DFT results

Y2ZnRuO6 in P2_1/m by r²SCAN → V/N 12.2 Å³/atom
NiPd2(101) in Immm by r²SCAN → E_surf 1.53 J/m2